DFT results

Zr4AlGe7 [C2], neutral Al-on-Ge antisite (site 2 of 5), 48-atom cell by HSE -> N(E) within ~0.4 eV of EF 0.187 states/eV per atom
Nb1 S3 Se1 W1, neutral S-on-Se antisite (S_Se) in a sheet, 36-atom supercell by HSE (remark: doubtful) -> workfunction 6.09 eV
Ag3 K1 O6 Rb2 [P2/m] by SevenNet-l3i5 (machine-learned potential) -> G_VRH 16.30 GPa, Young's modulus (Voigt–Reuss–Hill average) 42.84 GPa, highest Γ-point phonon frequency of the simulation cell 515.5 cm⁻¹, RbAgO2–KAgO2 mixing energy (Pmmm endmembers as reference) 1.380 meV/atom, Poisson's ratio νH in the Hill approximation 0.314, polycrystalline P-wave velocity 3.548 km/s
Ca1 Ga1 In1 La1(110) [F-43m], t_film = 5.3 Å by GGA-PBEsol -> surface energy per unit area 0.82 J/m^2